{"formula": "Ta3W", "sg": "P4/mmm, tetragonal", "xc": "r2SCAN", "percent expansion of the a axis for 1% volume expansion": 0.33, "Δc/c0 in percent at a ΔV/V0 of 1%": 0.34}
{"formula": "CuHg2GaS4", "sg": "I-4", "xc": "r2SCAN", "percent expansion of the a axis for 1% volume expansion": 0.30, "Δc/c0 in percent at a ΔV/V0 of 1%": 0.39}
{"formula": "graphite (C)", "sg": "P6_3/mmc, hexagonal", "xc": "r2SCAN+rVV10", "percent expansion of the a axis for 1% volume expansion": 0.03, "Δc/c0 in percent at a ΔV/V0 of 1%": 0.94}
{"formula": "paralaurionite (Pb(OH)Cl)", "xc": "r2SCAN+rVV10", "percent expansion of the a axis for 1% volume expansion": 0.21, "percentage b-axis strain at 1% volumetric strain": 0.26, "Δc/c0 in percent at a ΔV/V0 of 1%": 0.38}
{"formula": "ilmenite-type ZnGeO3", "sg": "R-3, rhombohedral", "xc": "r2SCAN", "percent expansion of the a axis for 1% volume expansion": 0.26, "Δc/c0 in percent at a ΔV/V0 of 1%": 0.49}
{"formula": "DyGa", "sg": "Cmcm, orthorhombic", "xc": "r2SCAN", "percent expansion of the a axis for 1% volume expansion": 0.35, "percentage b-axis strain at 1% volumetric strain": 0.32, "Δc/c0 in percent at a ΔV/V0 of 1%": 0.33}
{"formula": "orthorhombic Sr2Si", "xc": "r2SCAN", "percent expansion of the a axis for 1% volume expansion": 0.43, "percentage b-axis strain at 1% volumetric strain": 0.29, "Δc/c0 in percent at a ΔV/V0 of 1%": 0.28}
{"formula": "V8N", "sg": "P4_2/mnm, tetragonal", "xc": "r2SCAN", "percent expansion of the a axis for 1% volume expansion": 0.34, "Δc/c0 in percent at a ΔV/V0 of 1%": 0.32}
{"formula": "TaRhP", "sg": "Pnma, orthorhombic", "xc": "r2SCAN", "remark": "In frozen waves, with the same functional and other k-points, the mode nearest to the one at 48 cm⁻¹ lies at 58, so that frequency is doubtful", "percent expansion of the a axis for 1% volume expansion": 0.45, "percentage b-axis strain at 1% volumetric strain": 0.28, "Δc/c0 in percent at a ΔV/V0 of 1%": 0.28}
{"formula": "ordered CuIn0.5Al0.5Te2", "sg": "I-42m, tetragonal", "xc": "r2SCAN+rVV10", "percent expansion of the a axis for 1% volume expansion": 0.34, "Δc/c0 in percent at a ΔV/V0 of 1%": 0.32}
{"formula": "LaAg2", "sg": "Imma, orthorhombic", "xc": "r2SCAN", "percent expansion of the a axis for 1% volume expansion": 0.06, "percentage b-axis strain at 1% volumetric strain": 0.71, "Δc/c0 in percent at a ΔV/V0 of 1%": 0.23}
{"formula": "Cu2MgSiSeS3", "sg": "Cm, monoclinic", "xc": "r2SCAN", "percent expansion of the a axis for 1% volume expansion": 0.29, "percentage b-axis strain at 1% volumetric strain": 0.28, "Δc/c0 in percent at a ΔV/V0 of 1%": 0.38}